Simulation summary

| formula | symmetry | theory | result |
|---|---|---|---|
| GeSi$_{3}$ | C2/m, no. 12 | r²SCAN | a-axis lattice constant 12.88 angstrom; unit-cell parameter b 3.886 angstrom; lattice constant c 6.727 angstrom; calculated density 3.141 g/cc; mean nearest-neighbor separation 2.363 angstrom; cell angle beta (conventional cell) 100.0 degrees |
| V$_{4}$AuAlC$_{2}$ | P-6m2, no. 187 | PBEsol | second-order elastic constant C$_{33}$ 349.1 GPa; second-order elastic constant C$_{44}$ 115.2 GPa; polycrystalline Poisson's ratio ν (Hill average) 0.248; longitudinal sound speed in the polycrystalline material 6.787 km/s; polycrystalline shear wave velocity 3.930 km/s; Debye temperature (elastic) 568.7 K |